Calculated properties

Within r2SCAN with HSE06 band edges, an Al atom occupying a Mg lattice site (AlMg) in monoclinic B2 Mg1 O5 Sr1 (No. 14) (defect formation energy minimized over growth conditions) is found to have an E_form (EF at midgap) of -0.21 eV.
Within r2SCAN, the vacancy–vacancy complex (VO–VGe) in rutile germanium oxide (remark: v_Ge–v_O can rearrange into a lower defect) is found to have a metastable E(0/1−) - E_VBM of 0.32 eV.
Within r2SCAN+rVV10, a randomly mixed alloy of Hf0.619Pt0.381Se2 (No. 164) is found to have an average hafnium–selenium nearest-neighbour (NN) separation of 2.66 angstrom and an average platinum–selenium nearest-neighbour (NN) separation of 2.54 angstrom.
Within r2SCAN+rVV10 with HSE06 band edges, interstitial Na (Na_i) in monoclinic Cl6 Dy1 Na3 (No. 14) (defect formation energy minimized over growth conditions) (remark: further charges may be stable) is found to have a defect formation energy at the valence band maximum (q = +1) of -3.89 eV and a defect formation energy at the valence band maximum (q = 0) of 1.60 eV.